First-principles data

With DFT (r2SCAN), we obtain for an O atom (bonded to 2 In, 1 Ga and 1 Zn; 3.36 Å from the defect) at interstitial H (charge +1; as a hydroxyl; nearest metals Ga at 2.4 Å, Zn at 2.4 Å, Zn at 2.6 Å, In at 2.6 Å and In at 2.7 Å) in a-In–Ga–Zn–O with cation ratio In:Ga:Zn = 3:2:1 (remark: such values missed their lab check; a learned potential made the glass; the sign means little, as η is near 1) a quadrupole coupling C_Q of ¹⁷O of 3.25 MHz and a field-gradient asymmetry η of 0.94.
With DFT (r2SCAN), we obtain for an O atom (bonded to 2 In and 1 Zn; 2.94 Å from the defect) at an O vacancy holding two H (charge 0; as two H on metals; the missing O was bonded to 1 In, 1 Ga and 1 Zn; nearest metals Ga at 1.7 Å, Zn at 2.0 Å, In at 2.6 Å, Zn at 3.0 Å and In at 3.6 Å) in a-InGaZnO4 at a low density of 5.24 g/cm³ (remark: such values missed their lab check; a learned potential made the glass; includes a lasting rearrangement of the glass; the sign means little, as η is near 1) a quadrupole coupling C_Q of ¹⁷O of -5.98 MHz and a field-gradient asymmetry η of 0.93.
With HSE06 on r²SCAN geometries, we obtain for an O atom (bonded to 3 In; 3.06 Å from the defect) at interstitial H (charge -1; as a hydroxyl; nearest metals In at 2.7 Å, In at 2.8 Å, In at 2.8 Å, In at 3.0 Å and In at 3.0 Å) in a-In–Ga–Zn–O with cation ratio In:Ga:Zn = 10:1:1 (remark: such values missed their lab check; a learned potential made the glass; metals trap two of the electrons, and in HSE06 such forms are almost never as stable as charge +1; includes a lasting rearrangement of the glass) a quadrupole coupling C_Q of ¹⁷O of 5.20 MHz.
Calculations on an O atom (bonded to 2 Ga and 1 Zn at 1.83 to 2.03 Å) in a-GaZnO (Ga:Zn = 2:1) (defect-free, quenched sample 4) with HSE06 on r²SCAN geometries (remark: such values missed their lab check; a learned potential made the glass; the sign means little, as η is near 1) yield a quadrupole coupling C_Q of ¹⁷O of 3.96 MHz.
Calculations on an O atom (bonded to 2 In and 1 Ga at 1.84 to 2.20 Å) in amorphous In-Ga-Zn oxide (In:Ga:Zn = 2:3:1) (defect-free, quenched sample 5) with HSE06 on r²SCAN geometries (remark: such values missed their lab check; a learned potential made the glass) yield a quadrupole coupling C_Q of ¹⁷O of 5.43 MHz.
With HSE06 on r²SCAN geometries, we obtain for an O atom (neighbours Ga at 1.84 Å (which has 4 O), Zn at 1.92 Å (3 O), Zn at 1.93 Å (4 O); 2.82 Å from the defect) at an O vacancy holding one H (charge -1; as H on metal; the missing O was bonded to 1 Ga and 3 Zn; nearest metals Zn at 1.7 Å, Zn at 1.9 Å, Ga at 2.2 Å, Zn at 2.6 Å and Ga at 3.2 Å) in a-GaZnO (Ga:Zn = 1:1) (remark: such values missed their lab check; a learned potential made the glass; metals trap two of the electrons) a quadrupole coupling C_Q of ¹⁷O of 4.80 MHz and a field-gradient asymmetry η of 0.50.
With LAK on r²SCAN geometries, we obtain for an O atom (bonded to 2 In and 2 Zn; 3.27 Å from the defect) at an O vacancy (charge 0; the missing O was bonded to 2 In and 2 Zn; nearest metals In at 1.5 Å, Zn at 2.0 Å, In at 2.5 Å, Zn at 2.5 Å and Zn at 3.3 Å) in a-InZnO (In:Zn = 1:5) (remark: such values missed their lab check; a learned potential made the glass; includes a lasting rearrangement of the glass) a quadrupole coupling C_Q of ¹⁷O of 3.17 MHz.
Calculations on an O atom (bonded to 1 In, 1 Ga and 1 Zn at 1.82 to 2.02 Å) in a-In–Ga–Zn–O with cation ratio In:Ga:Zn = 1:1:2 (defect-free, quenched sample 7) with DFT (r2SCAN) (remark: such values missed their lab check; a learned potential made the glass) yield a quadrupole coupling C_Q of ¹⁷O of 5.46 MHz and a field-gradient asymmetry η of 0.69.